Simulation summary

With DFT-r2SCAN, we obtain for Lu2C3N6 in R-3c, rhombohedral an electronic permittivity by r2SCAN of 3.63.